[r2SCAN+rVV10] K3Ba2NpSe6 (space group C2/m): largest sphere-integrated spin magnetic moment = 2.66 μB
[r2SCAN meta-GGA] ScMoMn (space group Imma): largest sphere-integrated spin magnetic moment = 2.85 μB, stabilization energy of the best altermagnetic state over the best competing magnetic state = -106 meV per magnetic atom
[r2SCAN+U] ZrV(PO4)2 (space group C2/m): largest sphere-integrated spin magnetic moment = 2.22 μB
[r2SCAN meta-GGA] Cr3GaCN (space group P-3m1): largest sphere-integrated spin magnetic moment = 2.32 μB
[r2SCAN meta-GGA] ordered TiPdIn0.5Al0.5 (space group P-6m2): largest sphere-integrated spin magnetic moment = 0.55 μB
[r2SCAN meta-GGA] YScIn (space group I4mm): largest sphere-integrated spin magnetic moment = 0.46 μB
[r2SCAN+U] Mg2CrWO6 (space group P1): largest sphere-integrated spin magnetic moment = 2.45 μB
[r2SCAN meta-GGA] Cu2MnGeTe2S2 (space group C2): largest sphere-integrated spin magnetic moment = 4.17 μB